First-principles data

Q: What does DFT (LDA) give for Nb$_6$C$_2$N [P312, No. 149]?
A: The density of states within about 0.4 eV of the Fermi energy is 0.407 states/eV per atom.

Q: What does r2SCAN+rVV10 give for a neutral Nb monovacancy (VNb) (site 4 of 4) in TaNb$_5$C$_6$ [P$\bar{6}$, No. 174] (supercell size: 36 atoms)?
A: The density of states within about 0.4 eV of the Fermi energy is 0.300 states/eV per atom.

Task: estimate the PBE+D3(BJ) result for As on the Se site (AsSe) in NbMoS$_3$Se [P3m1, No. 156] (1 of 4 replaced).
Answer: density of states within about 0.4 eV of the Fermi energy 0.403 states/eV per atom

Task: estimate the DFT-PBE result for C49 HfSi$_2$ [Cmcm, No. 63].
Answer: density of states within about 0.4 eV of the Fermi energy 0.236 states/eV per atom